First-principles data

Lu-Rh-Sn compound LuRhSn [P6̄2m], DFT-r2SCAN optimised crystal structure by r2SCAN+SOC + Boltzmann transport with a constant mean free path (remark: not checked against measurements) => transverse orbital magnetoresistance Δρ/ρ (averaged over three axes, with field times mean free path at 100 T nm) 1.0 %, transverse orbital magnetoresistance Δρ/ρ (averaged over three axes, with field times mean free path at 1000 T nm) 27 %, longitudinal orbital magnetoresistance Δρ/ρ (averaged over three axes, with field times mean free path at 100 T nm) 0.38 %, longitudinal orbital magnetoresistance Δρ/ρ (averaged over three axes, with field times mean free path at 1000 T nm) 8.6 %
the gas-phase dissociative electron attachment e⁻ + SnEt3 → SnEt2⁻ + C2H5 by CCSD(T)//ωB97X-D3(BJ) (remark: not checked against measurements) => thermochemical threshold energy at 0 K 0.69 eV
bare Ru(0001), reaction Ru(tmm)(CO)3 → Ru(tmm)(CO)2* + CO* (Ru(tmm)(CO)3 = tricarbonyl(trimethylenemethane)ruthenium) at a full inhibitor layer of trichloro(propyl)silane (bound by Si(nPr)Cl3 → SiC3H7Cl* + 2 Cl*; 1.3 per nm²), 1.57 nm² cell by optB88-vdW//r2SCAN+rVV10 (remark: not checked against measurements; a higher saddle may lie on the way; the inhibitors move aside, over an unknown barrier) => transition-state energy (relative to the separated reactants) -2.68 eV, shift of the transition-state energy by the inhibitor (inhibited less uninhibited surface, each at its best site) 0.47 eV
gaseous BH2(iPr), name: isopropylborane by ωB97X-D3(BJ) => B-H distance (center to ligand) 1.203 Å, B-C distance (center to ligand) 1.558 Å, C-B-H angle 121 degrees, H-B-H angle 118 degrees
SiH₄ on hydroxylated m-ZrO₂ (1̄11) with 2.3 on-top OH, 2.3 bridging OH and 2.3 co-adsorbed H₂O molecules per nm², molecular adsorption, coverage 0.75 nm⁻² by rev-vdW-DF2//r2SCAN+rVV10 (remark: not checked against measurements) => adsorption energy (negative if bound) -0.30 eV
pristine NiSi(010) in the Pnma setting with b as the smallest lattice parameter, F atom (bonded to C) of intact adsorbed CF, adsorbed at an areal density of 0.89/nm² by r2SCAN+rVV10 (remark: the thin slab distorts; the surface is metastable, as it has a lower form; a bond of the surface opens) => bond length F-C 1.37 Å, height above the adsorbate-free surface's top heavy atom 2.3 Å
aqueous germanium–germanium bond oxidation in the GeF₃–GeH₃ cluster model of Ge with HO₂⁻ as the oxidant, 3 extra explicit H2O, [etchant] = 1 M, multistep oxidation pathway by ωB97M-V/SMD//B3LYP-D4 (remark: this method missed its lab check; in ωB97M-V/SMD it lies below a neighboring minimum, so is no barrier from that side) => Gibbs energy of the second transition state relative to the separated reactants (Ge-O forms, 25 °C) -28.8 kJ/mol, Gibbs energy of the fourth transition state relative to the separated reactants (2 H transfers, 25 °C) 8.7 kJ/mol
amorphous In-Ga-Zn-O (In:Ga:Zn = 2:2:1), O atom (of a hydroxyl; neighbours Ga at 2.01 Å (which has 5 O), In at 2.21 Å (7 O), In at 2.46 Å (6 O); H at 0.971 Å; 0.97 Å from the defect) at interstitial H (charge -1; as a hydroxyl; nearest metals Ga at 2.7 Å, Zn at 2.7 Å, In at 2.9 Å, In at 2.9 Å and In at 3.1 Å) by r2SCAN (remark: not checked against measurements; a learned potential made the glass; metals trap two of the electrons, and in HSE06 such forms are almost never as stable as charge +1; without the cell's charged background, about 0.2 eV higher per unit of positive charge; with the core hole its sign may differ) => initial-state O 1s binding-energy shift (relative to its element's mean in the defect-free film) 0.22 eV, initial-state O 1s binding-energy shift (relative to the same atom without the defect) 0.29 eV